Computed values

Within DFT-PBEsol, a gold-on-copper substitution (Au_Cu) in orthorhombic Ca3Pt3Cu (Cmcm) (1/6 substitution) is found to have a density of states within about 0.4 eV of the Fermi energy of 0.416 states/eV per atom.
A neutral Ni vacancy (site 1 of 3) in La2IrNi4Sb3 (P-4m2) (30-atom cell) was studied in DFT-HSE06, where its density of states within about 0.4 eV of the Fermi energy equals 0.622 states/eV per atom.
Within DFT-HSE06, tetragonal LuAu4 (I4/m) is found to have a density of states within about 0.4 eV of the Fermi energy of 0.218 states/eV per atom.
Within r2SCAN+D3(BJ), a neutral arsenic-on-palladium antisite (As_Pd) (12-fold site) in tetragonal CaLaPd5As2 (P4/mmm) (supercell size: 36 atoms) is found to have a density of states within about 0.4 eV of the Fermi energy of 0.353 states/eV per atom.
NbW6Mo (P4/mmm) was studied in N12, where its density of states within about 0.4 eV of the Fermi energy equals 0.441 states/eV per atom.
trigonal YAlSi (P31m) was studied in DFT-PBEsol, where its density of states within about 0.4 eV of the Fermi energy equals 0.401 states/eV per atom.
A gallium-on-silicon substitution (Ga_Si) (site 5 of 5) in monoclinic W3Si5C8 (Cm) (1/10 substitution) was studied in DFT-PBEsol, where its density of states within about 0.4 eV of the Fermi energy equals 0.238 states/eV per atom.
Within DFT (LDA), the neutral tellurium self-interstitial (Te_i) in trigonal Pt2AgTe3 (P-3m1) (supercell size: 36 atoms) (remark: doubtful: a label or description may not fit the structure that was computed) is found to have a density of states within about 0.4 eV of the Fermi energy of 0.289 states/eV per atom.
Within DFT-PBEsol, monoclinic Ag3Al5 (P2/m) is found to have a density of states within about 0.4 eV of the Fermi energy of 0.303 states/eV per atom.
A phosphorus-on-tellurium substitution (P_Te) in trigonal Ti3S5Te (P3m1) (1/4 substitution) was studied in DFT-r2SCAN, where its density of states within about 0.4 eV of the Fermi energy equals 0.267 states/eV per atom.
Ti substituting for Pd in Pd (Fm-3m) (1 in 27) was studied in HSEsol, where its density of states within about 0.4 eV of the Fermi energy equals 1.087 states/eV per atom.
Within optPBE-vdW, triclinic HfZr17Zn3N3 (P1) is found to have a density of states within about 0.4 eV of the Fermi energy of 0.861 states/eV per atom.
Within DFT-r2SCAN, monoclinic MnRu3Ga2 (P2/m) is found to have a density of states within about 0.4 eV of the Fermi energy of 0.630 states/eV per atom, a DOS spin polarization near EF of 28.88 % and a maximum atom-resolved spin moment of 3.383 μB.
The neutral magnesium vacancy (V_Mg) in tetragonal ordered Mg0.5Zn0.5Sc (P4mm) (supercell size: 32 atoms) was studied in mBEEF, where its density of states within about 0.4 eV of the Fermi energy equals 0.987 states/eV per atom.
Within DFT-PBEsol, a niobium-on-tantalum substitution (Nb_Ta) in rhombohedral Ti7TaC4 (R3m) (1/4 substitution) is found to have a density of states within about 0.4 eV of the Fermi energy of 0.572 states/eV per atom.
Within DFT-r2SCAN, a germanium-on-indium substitution (Ge_In) (site 3 of 3) in orthorhombic Ca2In8Ga (Cmmm) (1/24 substitution) is found to have a density of states within about 0.4 eV of the Fermi energy of 0.421 states/eV per atom.
Bi substituting for In in D019 Ti3In (P63/mmc) (1 in 6) was studied in DFT-PBEsol, where its density of states within about 0.4 eV of the Fermi energy equals 1.208 states/eV per atom.
monoclinic Y2Ga2Se (C2/m) was studied in BEEF-vdW, where its density of states within about 0.4 eV of the Fermi energy equals 0.244 states/eV per atom.
Within rev-vdW-DF2, a scandium-on-molybdenum substitution (Sc_Mo) in trigonal TaMoSi2C4 (P3m1) (1/4 substitution) is found to have a density of states within about 0.4 eV of the Fermi energy of 0.352 states/eV per atom.
Within MS-PBEl, an aluminum-on-germanium substitution (Al_Ge) (site 2 of 2) in trigonal Y2Ge (P31m) (1/9 substitution) is found to have a density of states within about 0.4 eV of the Fermi energy of 1.167 states/eV per atom.
Within DFT-PBEsol, a neutral boron interstitial (B_i) in cubic Ca6InO8 (Fm-3m) (supercell size: 30 atoms) (remark: doubtful: the average over energy may be far from the value at the Fermi level itself, and can even change the other way) is found to have a density of states within about 0.4 eV of the Fermi energy of 0.085 states/eV per atom.
A neutral Sr interstitial in Ba5Sr4 (I4/mmm) (27-atom cell) was studied in DFT-HSE06, where its density of states within about 0.4 eV of the Fermi energy equals 1.200 states/eV per atom.
Within HISS, Bi2Te3-type In2Te3 (R-3m) is found to have a density of states within about 0.4 eV of the Fermi energy of 0.190 states/eV per atom.
Within DFT-PBEsol, a magnesium-on-zinc substitution (Mg_Zn) in rhombohedral Co3ZnC (R-3m) (1/7 substitution) is found to have a density of states within about 0.4 eV of the Fermi energy of 0.968 states/eV per atom, a DOS spin polarization near EF of -27.99 %, a net μ_spin per cell of 7.092 μB and a maximum atom-resolved spin moment of 0.377 μB.